According to ωB97X-D3(BJ), gaseous IrCp(CO)(NMe3)⁺ (doublet, cation of: carbonyl(cyclopentadienyl)(trimethylamine)iridium) has a minimum Ir–C distance between central atom and ligand of 1.891 Å, a longest Ir(center)–C(ligand) distance of 2.251 Å, an iridium–nitrogen distance of 2.141 Å, a ∠C–Ir–Cp of 130 degrees, a carbon–iridium–nitrogen angle of 94 degrees and a Cp–Ir–N bond angle of 136 degrees. At the ωB97X-D3(BJ) level, gaseous Ir(CO)3⁺ (singlet, cation of: tricarbonyliridium) shows a minimum Ir–C distance between central atom and ligand of 1.832 Å, a longest Ir(center)–C(ligand) distance of 1.981 Å, a minimum C-Ir-C angle of 90 degrees and a ∠(C–Ir–C)_max of 180 degrees. At the ωB97X-D3(BJ) level, gaseous Ir(MeCp)(C2H4)⁻ (doublet, anion of: (ethylene)(methylcyclopentadienyl)iridium) shows a minimum Ir–C distance between central atom and ligand of 2.071 Å, a longest Ir(center)–C(ligand) distance of 2.273 Å and a C2H4-Ir-MeCp angle of 166 degrees. At the ωB97X-D3(BJ) level, gaseous Ir(allyl)⁺ (doublet, cation of: (allyl)iridium) shows a minimum Ir–C distance between central atom and ligand of 2.069 Å and a longest Ir(center)–C(ligand) distance of 2.077 Å. According to ωB97X-D3(BJ), gaseous Ir(CO)(CNMe)⁻ (singlet, anion of: carbonyl(methyl isocyanide)iridium) has a minimum Ir–C distance between central atom and ligand of 1.815 Å, a longest Ir(center)–C(ligand) distance of 1.831 Å and a C–Ir–C angle of 125 degrees. According to ωB97X-D3(BJ), gaseous Ir(MeCp)(C2H4)2⁻ (doublet, anion of: bis(ethylene)(methylcyclopentadienyl)iridium) (remark: the ion is at best metastable) has a minimum Ir–C distance between central atom and ligand of 2.070 Å, a longest Ir(center)–C(ligand) distance of 2.745 Å, a C2H4-Ir-C2H4 angle of 100 degrees, a smallest C2H4-Ir-MeCp angle of 126 degrees and a largest C2H4-Ir-MeCp angle of 134 degrees. At the ωB97X-D3(BJ) level, gaseous Ir(MeCp)2 (name: bis(methylcyclopentadienyl)iridium) shows a minimum Ir–C distance between central atom and ligand of 2.181 Å, a longest Ir(center)–C(ligand) distance of 2.453 Å and a MeCp-Ir-MeCp angle of 177 degrees. At the ωB97X-D3(BJ) level, gaseous IrCp(C4H6)⁻ (doublet, rearranged, anion of: (butadiene)(cyclopentadienyl)iridium) (remark: the ion is at best metastable) shows a shortest Ir–C distance of 2.062 Å. At the ωB97X-D3(BJ) level, gaseous IrCp(CO)(PMe3) (name: carbonyl(cyclopentadienyl)(trimethylphosphine)iridium) shows a minimum Ir–C distance between central atom and ligand of 1.827 Å, a longest Ir(center)–C(ligand) distance of 2.299 Å, an iridium–phosphorus distance of 2.217 Å, a ∠C–Ir–Cp of 141 degrees, a carbon–iridium–phosphorus angle of 88 degrees and a Cp–Ir–P bond angle of 131 degrees. At the ωB97X-D3(BJ) level, gaseous Ir(CO)3(NO)⁺ (doublet, cation of: tricarbonyl(nitrosyl)iridium) shows a minimum Ir–C distance between central atom and ligand of 1.925 Å, a longest Ir(center)–C(ligand) distance of 1.982 Å, an iridium–nitrogen distance of 2.045 Å, a minimum C-Ir-C angle of 90 degrees, a ∠(C–Ir–C)_max of 180 degrees and a minimum bond angle θ(C–Ir–N) of 89 degrees. According to ωB97X-D3(BJ), gaseous Ir(allyl)(CO)3⁻ (doublet, rearranged, anion of: (allyl)tricarbonyliridium) has a shortest Ir–C distance of 1.877 Å. According to ωB97X-D3(BJ), gaseous IrCp(NMe3)⁺ (doublet, rearranged, cation of: (cyclopentadienyl)(trimethylamine)iridium) has a shortest Ir–C distance of 2.128 Å and an iridium–nitrogen distance of 2.077 Å. At the ωB97X-D3(BJ) level, gaseous IrCp(CO)(SMe2) (name: carbonyl(cyclopentadienyl)(dimethyl sulfide)iridium) shows a minimum Ir–C distance between central atom and ligand of 1.823 Å, a longest Ir(center)–C(ligand) distance of 2.291 Å, an iridium–sulfur distance of 2.262 Å, a ∠C–Ir–Cp of 141 degrees, a carbon–iridium–sulfur angle of 90 degrees and a Cp–Ir–S bond angle of 129 degrees. At the PBE0-D3(BJ) level, gaseous Ir(EtCp)(CO)2 shows a shortest Ir-C bond in the coordination sphere of the central atom of 1.843 Å, a r_max(Ir–C), central atom to ligand of 2.295 Å, an IAO atomic charge at the Ir center of 0.62 e and a q(Ir) of the central atom from Bader analysis of 0.54 e. At the ωB97X-D3(BJ) level, gaseous Ir(allyl)(CO)3⁺ (doublet, cation of: (allyl)tricarbonyliridium) shows a minimum Ir–C distance between central atom and ligand of 1.974 Å, a longest Ir(center)–C(ligand) distance of 2.219 Å, a minimum C-Ir-C angle of 97 degrees, a ∠(C–Ir–C)_max of 98 degrees, a smallest C-Ir-allyl angle of 100 degrees and a largest C-Ir-allyl angle of 128 degrees. According to ωB97X-D3(BJ), gaseous Ir(allyl) (name: (allyl)iridium) has a minimum Ir–C distance between central atom and ligand of 2.011 Å and a longest Ir(center)–C(ligand) distance of 2.032 Å. According to ωB97X-D3(BJ), gaseous IrCp(PMe3)⁻ (doublet, anion of: (cyclopentadienyl)(trimethylphosphine)iridium) has a minimum Ir–C distance between central atom and ligand of 2.270 Å, a longest Ir(center)–C(ligand) distance of 2.330 Å, an iridium–phosphorus distance of 2.134 Å and a Cp–Ir–P bond angle of 151 degrees. According to ωB97X-D3(BJ), gaseous IrCp(cod) (name: (1,5-cyclooctadiene)(cyclopentadienyl)iridium) has a minimum Ir–C distance between central atom and ligand of 2.089 Å, a longest Ir(center)–C(ligand) distance of 2.283 Å and a Cp-Ir-cod angle of 180 degrees. At the ωB97X-D3(BJ) level, gaseous IrCp(N2) (name: (cyclopentadienyl)(dinitrogen)iridium) shows a minimum Ir–C distance between central atom and ligand of 2.176 Å, a longest Ir(center)–C(ligand) distance of 2.278 Å, a center–ligand internuclear distance R(Ir–N) of 1.942 Å and a Cp–Ir–N bond angle of 144 degrees. At the ωB97X-D3(BJ) level, gaseous Ir(chd)⁻ (triplet, anion of: (1,3-cyclohexadiene)iridium) shows a minimum Ir–C distance between central atom and ligand of 2.126 Å and a longest Ir(center)–C(ligand) distance of 2.134 Å. At the ωB97X-D3(BJ) level, gaseous IrCp(py) (name: (cyclopentadienyl)(pyridine)iridium) shows a minimum Ir–C distance between central atom and ligand of 2.185 Å, a longest Ir(center)–C(ligand) distance of 2.280 Å, an iridium–nitrogen distance of 3.021 Å and a Cp–Ir–N bond angle of 144 degrees. At the ωB97X-D3(BJ) level, gaseous Ir(C5Me5)(cod)⁺ (doublet, cation of: (1,5-cyclooctadiene)(pentamethylcyclopentadienyl)iridium) shows a minimum Ir–C distance between central atom and ligand of 2.162 Å, a longest Ir(center)–C(ligand) distance of 2.242 Å and a C5Me5-Ir-cod angle of 165 degrees. According to ωB97X-D3(BJ), gaseous Ir(C5Me5)(C2H4)2⁻ (doublet, anion of: bis(ethylene)(pentamethylcyclopentadienyl)iridium) (remark: more diffuse functions might bind the anion more; the ion is at best metastable) has a minimum Ir–C distance between central atom and ligand of 2.072 Å, a longest Ir(center)–C(ligand) distance of 2.672 Å, a C2H4-Ir-C2H4 angle of 98 degrees, a smallest C2H4-Ir-C5Me5 angle of 127 degrees and a largest C2H4-Ir-C5Me5 angle of 135 degrees. According to ωB97X-D3(BJ), gaseous Ir(MeCp)(CO)2⁻ (doublet, anion of: dicarbonyl(methylcyclopentadienyl)iridium) has a minimum Ir–C distance between central atom and ligand of 1.814 Å, a longest Ir(center)–C(ligand) distance of 2.666 Å, a C–Ir–C angle of 98 degrees, a smallest C-Ir-MeCp angle of 126 degrees and a largest C-Ir-MeCp angle of 136 degrees.